{"compound": "a-InGaZnO₄", "system": "O atom (bonded to 3 In and 1 Ga at 1.87 to 2.47 Å), defect-free, quenched sample 5", "method": "LAK on r2SCAN geometries", "remark": "such values missed their lab check; a learned potential made the glass", "¹⁷O quadrupolar coupling constant C_Q [MHz]": 2.77}